Calculated properties

DFT-r2SCAN predicts that a Zn atom (bonded to 4 O; 3.89 Å from the defect) at an O vacancy holding one H (charge +1; as H on metal; the missing O was bonded to 1 In, 1 Ga and 1 Zn; nearest metals Ga at 1.5 Å, Zn at 2.4 Å, In at 3.3 Å, Zn at 3.4 Å and Zn at 3.4 Å) in low-density a-InGaZnO<sub>4</sub> (ρ = 5.24 g/cm³) (remark: such values missed their lab check; a learned potential made the glass) has a quadrupole coupling C_Q of ⁶⁷Zn of -22.2 MHz and a field-gradient asymmetry η of 0.78.